Computed values

When a Zn atom (bonded to 4 O; 3.37 Å from the defect) at an O vacancy with two H 3.4 and 5.8 Å away (charge +2; as one H on metal and a hydroxyl; the missing O was bonded to 2 Ga and 1 Zn; the metals nearest to the vacant site are Ga at 1.7 Å, Ga at 2.0 Å, Zn at 2.2 Å, Ga at 3.3 Å and Zn at 3.4 Å) in a-GaZnO (Ga:Zn = 2:1) is calculated with r2SCAN meta-GGA (remark: such values missed their lab check; a learned potential made the glass; includes a lasting rearrangement of the glass), the QCC C_Q for Zn-67 is -24.3 MHz and the EFG asymmetry parameter η is 0.41.
We ran HSE06 hybrid DFT on the Be$_\text{Ga}$-Be$_\text{Ga}$ associate in GaN (gallium nitride) (charge -1, spin 1/2, about Cs symmetry, nucleus: N with 1 Be at 1.83 Å and 3 Ga at 1.93 Å, 2.76 Å from the atom with the most spin) and found that its principal component of A(¹⁴N) with the smallest absolute value is 9.36 MHz, its principal component of A(¹⁴N) with the second-largest magnitude is 9.42 MHz, its ¹⁴N HFC tensor principal value of greatest magnitude is 18.8 MHz and its core-polarization contribution to the ¹⁴N isotropic hyperfine coupling constant is -2.90 MHz.
We ran r²SCAN on r²SCAN+rVV10 geometries on one He atom in SiOₓ glass (x = 1.5, simulated as Si$_{44}$O$_{66}$) (lowest-energy site in one cell, centered 3.02 Å from the nearest atom of the pristine glass, shortest contact He–O 3.03 Å) (remark: not checked against measurements; the glass is a bond-switching model) and found that its dissolution energy (referenced to the free gas, negative if favorable) is 0.00 eV.
We ran binary-encounter-Bethe (BEB) theory on G0W0 levels//ωB97X-D3(BJ) on gaseous AsH2(OEt) (name: ethoxyarsine) (remark: this method missed its lab check) and found that its peak electron-impact TICS is 12.3 Å².
We ran ωB97M-V//ωB97X-D3(BJ) on the gas-phase reaction GeClF$_{3}$ + HF → GeF$_{4}$ + HCl and found that its quantum tunnelling correction factor at 100 °C from the Eckart model for the highest transition state is 1.3, its quantum tunnelling correction factor at 200 °C from the Eckart model for the highest transition state is 1.2, its quantum tunnelling correction factor at 300 °C from the Eckart model for the highest transition state is 1.1 and its quantum tunnelling correction factor at 400 °C from the Eckart model for the highest transition state is 1.1.
When the gas-phase dissociative ionization e⁻ + Hf(NH2)(NMe2) → Hf(NH2) + NMe2⁺ (rearranged) + 2 e⁻ is calculated with ωB97M-V//ωB97X-D3(BJ) (remark: not checked against measurements), the thermochemical reaction threshold ΔE(0 K) is 9.63 eV.
We ran r²SCAN-D4//ωB97X-D3(BJ) on the gas-phase dissociative ionization e⁻ + LaEt2(NH2) → LaEt2 + NH2⁺ + 2 e⁻ (remark: not checked against measurements) and found that its thermochemical reaction threshold ΔE(0 K) is 14.94 eV.
We ran RPBE//r²SCAN+rVV10 on the reaction O(surface) + 2 HBr(g) → 2 Br(surface) + H2O(g) on initially bare monoclinic WO3(001), after replacing 5.5 O per nm² by 2 Br each (1.08 nm² cell) (remark: not checked against measurements; a rebuilt layer, which a real surface needn't reach) and found that its mean reaction energy between zero coverage and this coverage is 0.37 eV and its mean ΔE$_{rxn}$ from 3.7 nm⁻² up to this coverage is 0.58 eV.
We ran r2SCAN meta-GGA on single-layer SnSe with the SnS-type structure (at +1% biaxial strain, in a form that is relaxed from a start with the two planes slid opposite ways, and the metals close together between the chalcogens, on the polar form's lattice) (remark: not checked against measurements) and found that its relative energy E$_{rel}$ with the polar configuration as reference is 165.35 meV per 4-atom cell.
We ran optB88-vdW on rev-vdW-DF2 geometries on an ordered monolayer of the sulfonic acid C4H10O3S (R-SO3H → RSO3* + H*, R = butyl, H* on a surface anion) on hexagonal La$_{2}$O$_{3}$, clean (0001) surface (coverage 4.99 molecules nm⁻², 2 per surface cell) (remark: not checked against measurements; includes a rearrangement of the surface) and found that its monolayer formation energy per molecule from the uncoated substrate and the vapor (negative values favorable) is -2.56 eV.
We ran HSE06 hybrid DFT on the Ca$_\text{Al}$-Sc$_\text{Al}$ associate in AlN (aluminum nitride) (charge 0, spin 1/2, about C1 symmetry, nucleus: N with 4 Al at 1.85 to 1.90 Å, 2.78 Å from the atom with the most spin) and found that its a$_{iso}$(¹⁴N) is 4.21 MHz, its ¹⁴N dipolar HFCC A$_{dip}$ (A∥ = A$_{iso}$ + 2A_dip) is 3.71 MHz, its ¹⁴N NQCC is -0.12 MHz, its EFG asymmetry parameter η is 0.57, its Voronoi atomic spin population ρ is 0.064 electrons and its atomic s spin population ρ$_{s}$ (PAW sphere) is 0.002 electrons.
When the gas-phase protolysis Si(CH3)(N(CH3)2)(OCH3)2 + CH3OH → Si(N(CH3)2)(OCH3)3 + CH4 is calculated with PBE0-D3(BJ)//ωB97X-D3(BJ), the Δ$_{r}$H(298 K) is -108.8 kJ/mol.